Computed values

The reaction S-S + HBr → S-Br + H-S of one molecule with one S-S bond in amorphous-phase GeS2 (at one 2.06 Å bond picked for a low product, with the attacked S bonded to 1 S and 1 Ge, and the leaving S to 1 S and 1 Ge at an angle of 114° to the bond) was studied in rev-vdW-DF2 on r2SCAN+rVV10 geometries (remark: the same calculation in r2SCAN+rVV10 missed its lab check on reaction energies; a learned potential made the glass), where its ΔE_rxn (vs. free molecule + empty glass, negative = favourable) equals -0.61 eV.
the reaction Cu(P(CH3)3)Cp(g) + 17/2 H2O2(g) → Cu(s) + P(CH3)3(g) + CO2(g) + 4 CO(g) + 11 H2O(g) was studied in r2SCAN+rVV10//rev-vdW-DF2 (remark: this method missed its lab check, putting depositions too far uphill), where its electronic reaction energy ΔE_r equals -23.33 eV, its reaction free energy ΔG(T = 200 °C, p_i = 1 bar for each gas) equals -28.90 eV, its reaction free energy ΔG(T = 300 °C, p_i = 1 bar for each gas) equals -29.97 eV and its reaction free energy ΔG(T = 400 °C, p_i = 1 bar for each gas) equals -31.01 eV.
Within HSE06+D3(BJ)//r2SCAN+rVV10, a single Bi adatom on monolayer MoTe2 (unreacted with the surface) (remark: the same calculation in r2SCAN+rVV10 missed its lab check) is found to have a binding energy relative to the free atom (positive = bound) of 0.67 eV.
Within r2SCAN ΔSCF on HSE06 geometries, an O atom (bonded to 3 Hf at 2.05 to 2.11 Å; 4.0 Å from the defect's centre; 3.9 Å into the amorphous HfO2 from the interface) at an O vacancy (charge +2; 5.8 Å into the amorphous HfO2 from the interface) in a stack of HfO2 on InGa3Zn2O8 (both amorphous) (remark: atoms' shifts narrowly missed their lab check; one small model of the interface) is found to have an E_B − ⟨E_B⟩ for O 1s (average taken inside the amorphous HfO2 without the defect) of 0.15 eV.
Within r2SCAN ΔSCF on HSE06 geometries, a Zr atom (bonded to 5 O at 2.03 to 2.14 Å; 2.1 Å from the defect's centre; 0.9 Å into the amorphous ZrO2 from the interface) at an O vacancy (charge 0; 1.9 Å into the amorphous ZrO2 from the interface) in a stack of amorphous ZrO2 on amorphous Al2O3 (remark: atoms' shifts narrowly missed their lab check; one small model of the interface) is found to have a Zr 3d BE shift vs. the same atom without the defect of -1.10 eV.
The N-P pair (N_i–P_N) in wurtzite GaN in P63mc (charge +1, C1 symmetry, local vibrational mode: the 3rd highest of 6 found about its light atoms) was studied in DFT-r2SCAN (remark: may lie within the host's longitudinal optical band), where its harmonic vibrational frequency equals 760 1/cm.
The 48 Ga atoms in amorphous Ga-Zn-O with Ga:Zn = 2:1 (non-defective cell, melt-quench realization 8) was studied in r2SCAN with semicore states (remark: such values missed their lab check; a learned potential made the glass), where its avg. ⁷¹Ga QCC magnitude (C_Q, all sites) equals 16.4 MHz, its mean abs(C_Q) of ⁷¹Ga (38 sites, Ga–O CN = 4) equals 17.2 MHz and its mean abs(C_Q) of ⁷¹Ga (10 sites, Ga–O CN = 5) equals 13.4 MHz.
[Hf(OH)4(H2O)2](aq) + C7H6O2(aq) = [Hf(C7H5O2)(OH)3(H2O)2](aq) + H2O (ligand, in any protonation state: benzoate) was studied in PBE0-D3(BJ)/SMD//B3LYP-D4 with no outer waters (remark: not checked against measurements, and ωB97M-V/SMD's mean absolute error on binding constants is 9.3 log units), where its common logarithm of the reaction equilibrium constant at 25 °C equals 3.5.
Within r2SCAN with HSE06 band edges, a Sr dopant on an In site in InAl3P4 in P-43m (ordered phase of the alloy) (remark: a further charge may be stable; this method missed its lab check) is found to have a highest stable charge state of 2 e and a lower end of the stable charge-state range of -1 e.
An added F atom (bonded to 1 Ga at 1.87 Å and 1 Al at 2.10 Å with an angle of 120°; 0.5 Å into the amorphous Al2O3 from the interface) at a Ga dangling bond (backed by two As and one O) with added F (charge 0; at the interface) in a stack of Al2O3/In0.5Ga0.5As(001) with the substrate ending in a cation plane was studied in PBEsol ΔSCF on HSE06 geometries (remark: atoms' shifts narrowly missed their lab check; one small model of the interface; the alloy is an ordered stand-in), where its F 1s BE referenced to the In0.5Ga0.5As VBM (calibrated to a single experimental peak) equals 684.16 eV.
Within PBEsol ΔSCF on r2SCAN+rVV10 geometries, an N atom (in C12H29N3Ta; bonded to 2 C and Ta; N-C 1.47 to 1.48 Å, N-Ta 2.03 Å) of the adsorbed product of the step O-H* + Ta(NtBu)(NEt2)3 → O-Ta(NtBu)(NEt2)2* + HNEt2 on hydroxylated m-ZrO2(-111) at a bridging OH coverage of 4.5 nm⁻² (coverage 0.75 × 10¹⁴ cm⁻²) (remark: its lab check passed, but had no case like this; the product may have lower forms) is found to have a N 1s core ionization energy (relative to the vacuum level of the surface with no adsorbate, calibrated using one experimental peak) of 402.77 eV.
The etch step (*Si)2(*SiCl)CCl → the surface without it + CCl2(g) (CCl2 leaving, with its neighbour's Cl; C in place of the reacting Si atom) on (100) silicon with a 2×1 dimer reconstruction and every dimer atom singly Cl-terminated (cell area 1.18 nm²) was studied in r2SCAN+rVV10 (remark: for the first to leave a perfect terrace; its k-points omit Γ, so the gap may be too wide; other bonds change too), where its E_HOMO of the reacted slab (E_vac = 0, any gas product removed) equals -6.03 eV and its E_LUMO of the reacted slab (E_vac = 0, any gas product removed) equals -5.28 eV.
An O atom (neighbours Ga at 1.83 Å (which has 4 O), Ga at 1.97 Å (5 O), In at 2.16 Å (5 O); 3.82 Å from the defect) at an O vacancy (charge 0; the missing O was bonded to 1 Ga and 2 Zn; nearest metals Zn at 1.5 Å, Ga at 1.7 Å, Zn at 1.9 Å, Ga at 3.2 Å and In at 3.6 Å) in In-Ga-Zn oxide (amorphous, 1:4:1 metal atomic ratio) was studied in r2SCAN ΔSCF (remark: not checked against measurements; a learned potential made the glass; includes a lasting rearrangement of the glass), where its O 1s core-level binding energy shift relative to the O average in the defect-free film equals -0.22 eV.
Within DFT-HSE06, the H-La pair (H_i–La_Hf) in ferroelectric orthorhombic HfO2 (minimum-energy configuration at every charge state) (remark: not checked against measurements) is found to have a (0/2−) CTL above the VBM of 3.92 eV, a pressure coefficient of the (0/-2) charge transition level with respect to the valence band edge of 4 meV/GPa and a ∂(E_CBM − ε(0/-2))/∂P of 5 meV/GPa.
Within r2SCAN+rVV10, the band of the symmetric Ru-C stretch of CH bonded to two C and Ru (mixed with the skeletal bend at Ru bonded to seven C and O; one mode per cell) at the reacting site after the step O-H* + RuCpEt(CO)2 → O-Ru(C5H5)(CO)2* + C2H6 on α-cristobalite SiO2(101) with 4.9 single silanols per nm² (1.6 nm² cell) (remark: the product may have lower forms; less sure, as it couples to atoms that were held) is found to have a proportion of the band due to the named motion of 62 %.
The band of the antisymmetric C-H stretch of CH3 bonded to Si (6 modes per cell) at the reacting site after the step N-H* + SiMe3(NMe2) → N-SiMe3* + HNMe2 on (10-10) face of beta-Si3N4 carrying 4.5 NH2 sites and 4.5 NH sites per nm² (1.3 nm² surface cell) was studied in rev-vdW-DF2 (remark: not checked against measurements; the product may have lower forms), where its IR band intensity per simulation cell (electric field along the surface normal) equals 23 km/mol.
Ru migration by the vacancy mechanism in IrSi in Pnma (on Ir's site, paired with a vacancy of Ir, axes b < a < c) was studied in RPBE on r2SCAN geometries (remark: the same calculation in r2SCAN missed its lab check; an upper bound), where its activation energy for diffusion with a frozen-in vacancy concentration equals 2.56 eV.
Within harmonic transition-state theory on rev-vdW-DF2, the reaction (CH3)2NNH2* → CH3N(CH2)NH2* + H* on Ru(0001) precovered with 0.6 cymene per nm² (1.59 nm² cell, cymene: p-cymene) (remark: this method missed its lab check on clean surfaces' barriers; any barrier to entering the layer is left out; may be too fast, as any rise to the separated fragments isn't counted) is found to have a log10 γ (reaction probability per gas-phase collision with the surface, no blocking by the layer, 300 °C) of 0.0.
Within B2GP-PLYP-D3(BJ)//ωB97X-D3(BJ), the ion-pair process e⁻ + Cr(CO)5(N2) → [Cr(CO)4(N2)]⁻ + [CO]⁺ + e⁻ (gas phase) (remark: not checked against measurements; spin-contaminated) is found to have a thermochemical threshold E_th(0 K) of 14.54 eV.
Within ωB97M-V/C-PCM//B3LYP-D4, the reaction SiH(SiH3)2-SiH3 + H2O (Si-Si cleavage, aqueous, Si cluster model) (1 extra explicit H2O, pure water with no added etchant, direct, adduct-free) (remark: this method missed its lab check; the change with temperature is unreliable; a structure keeps a stray imaginary mode) is found to have a log10 of the reaction rate per bond in 1/s from the Eyring equation for pure water at 80 °C of -12.8 and a log10 of the reaction rate per bond in 1/s from the Eyring equation for pure water at 160 °C of -9.3.
The reaction CH3* + H* → CH4(g) (recombinative desorption) at two bonded surface atoms (In-CH3 and N-H) on otherwise bare InN(10-10) (1.61 nm² supercell) was studied in transition-state theory on HSE06-D3(BJ)//r2SCAN+rVV10 (remark: r2SCAN+rVV10 missed its lab check on barriers), where its base-10 logarithm of the barrier-crossing rate constant in s⁻¹ at 400 °C equals -4.4, its base-10 logarithm of the barrier-crossing rate constant in s⁻¹ at 550 °C equals -1.2 and its base-10 logarithm of the barrier-crossing rate constant in s⁻¹ at 700 °C equals 1.0.
Within HISS, an O vacancy with added NH near the interface of orthorhombic Hf0.5Zr0.5O2(100) on amorphous Al2O3 (0.7 Å into the amorphous Al2O3 from interface 1) (remark: one site in one model; not checked against measurements) is found to have a binding energy (positive if bound) relative to a free NH radical, charge +1 before and after of 3.52 eV, a binding energy (positive if bound) relative to a free NH radical, charge 0 before and after of 6.43 eV and a binding energy (positive if bound) relative to a free NH radical (Fermi level at the CBM of orthorhombic Hf0.5Zr0.5O2) of 6.43 eV.
(Ga, Y) co-doped layered hexagonal AlN with 12.5% Ga and 12.5% Y on the cation sites, layers held flat (fully relaxed, single Al36Ga6Y6N48 SQS) was studied in r2SCAN+rVV10, where its effective coordination number (ECN) of Al equals 4.4, its mean bond length of aluminum atoms equals 1.955 angstrom, its effective coordination number (ECN) of Y equals 4.8, its mean bond length of yttrium atoms equals 2.211 angstrom, its effective coordination number (ECN) of Ga equals 4.5 and its mean bond length of gallium atoms equals 2.020 angstrom.
H2/Cl-covered γ-TiAl(110) (Al-terminated, 11.0 Cl/nm²) (supercell area of 1.37 nm²) was studied in optB88-vdW//rev-vdW-DF2 (remark: the same calculation in rev-vdW-DF2 missed its lab check on clean surfaces; the surface itself rearranges; the layer rearranges into a lower form than its reference; may include a further rebuilding of the surface; the layer is metastable), where its adsorption energy (negative values indicate binding) equals -0.08 eV and its change in adsorbate binding energy from the clean surface (positive = weakened, negative = strengthened) equals -0.02 eV.